According to HSE06@PBE, monoclinic In2GaAlN4 (space group Pm, #6) (under +3.6% shear between [001] and [010]) has a calculated direct gap Eg,dir of 1.808 eV.